First-principles data

SOGGA predicts that tetragonal NiPd2Cd4 (I4/mmm) (remark: doubtful: the cell and its end members may not have kept one structure) has an enthalpy of mixing ΔH_mix from the Immm end members Pd3Cd4 and Ni3Cd4 of 8.310 meV/atom.

MACE-MPA-0 (machine-learned potential) predicts that orthorhombic SrPd2As3P (Imm2) (remark: doubtful: the cell and its end members may not have kept one structure) has an enthalpy of mixing ΔH_mix from the I4/mmm end members SrPd2P4 and SrPd2As4 of 0.569 meV/atom.

sX-LDA gives hexagonal cesium magnesium iodide(10-10) surface (P6_3/mmc) (21.1 Å film) a calculated bandgap energy of 3.7 eV. Experimentally, bulk CsMgI3 (CsNiCl3 type, P63/mmc) has a band gap of 4.8 eV (approximate value).

r2SCAN predicts that Mn_{Ge} in post-perovskite magnesium metagermanate (1 in 6) has a net spin magnetisation per cell of 3 Bohr magnetons and a largest on-site spin moment of 2.639 Bohr magnetons.

r2SCAN gives neutral Hf_{Zr} (site 2 of 3) in trigonal HfZrCN (P3m1) (36-atom cell, from the pure elements) a defect formation enthalpy ΔHf of -0.1 eV.

PET-OMat-S (machine-learned potential) gives rhombohedral Li2CaAg2As2(10-11) surface (R-3m) (11.2 Å film) a surface energy of 0.8 J/m^2.

HSE06 predicts that tetragonal Pt3Ni4Al7 (P4/mmm) has a formation enthalpy of -0.9 eV per atom.

HISS gives tetragonal Mg5Pd4In4(101) surface (I4/m) (9.9 Å film) a work function Φ of 3.7 eV.

PBEsol predicts that orthorhombic Mg2InAsN4 (Pmn2_1) has an elastic-constant Debye temperature TD of 537.3 K.

r2SCAN gives neutral H_{i} in monoclinic RbEuAsS3 (P2_1/c) (24-atom cell) a net spin magnetisation per cell of 27 Bohr magnetons and a largest on-site spin moment of 6.755 Bohr magnetons.

CHGNet 0.3.0 (machine-learned potential) predicts that monoclinic calcium metavanadate(001) surface (C2/c) (11.1 Å film) has a surface energy of 0.4 J/m^2.

PBEsol gives Mg_{Zn} (14-fold site) in tetragonal Y4FeZn3 (P4/mmm) (1 in 12) (remark: doubtful) a net spin magnetisation per cell of 3.607 Bohr magnetons.

BEEF-vdW gives Al_{Si} in rhombohedral silicon monotelluride (R-3m) (1 in 14) a substitution energy E_sub of -0.7 eV.

HISS gives orthorhombic Zr3GaO (Cmcm) a DOS near EF (about ±0.2 eV) of 0.373 states/eV per atom.

GAM predicts that a (101) film of TaAu (about 12 Å thick ({111} on the underlying cubic axes), with Zr for the outermost Ta) has a work function Φ of 4.1 eV.

TM predicts that the (010) surface of TlCNS (Pbcm) (16.7 Å film) has a calculated direct band gap of 2.394 eV.

PET-OMAD-S (machine-learned potential) gives D8m pentavanadium trisilicide(101) surface (10.4 Å film) a surface energy of 2.6 J/m^2.

HSE06 gives neutral V_{S} (site 1 of 5) in trigonal Cd4Zn4S5Te3 (P3m1) (48-atom cell) an average outward relaxation of the first-neighbor shell around the defect of -0.339 Å and a maximum change in position of a host atom of 0.628 Å.

PBEsol gives tetragonal Sc2NiAl4Ge2 (I4/mmm) a calculated bandgap energy of 0.0 eV.

LDA gives Mo_{Nb} in monoclinic PdNb2S6 (C2/m) (1 in 6) a DOS near EF (about ±0.4 eV) of 0.207 states/eV per atom.

DD-RSH-CAM predicts that Mo substituting for Si in CdI2-type SiS2 (P-3m1) (1 in 9) (remark: doubtful) has a calculated widest DOS gap near the Fermi level EF of 1.464 eV.

r2SCAN predicts that hexagonal BaZnGa (P6_3/mmc) has a V/N of 29 Å^3/atom.

HSE06 gives MnNiSe3 (R-3) (remark: not the ground state; doubtful) a largest on-site spin moment of 3.735 Bohr magnetons.

WC predicts that a (110) film of TiRu2Si (about 15 Å thick, with Pb for the outermost Si) has a calculated bandgap energy of 0.0 eV.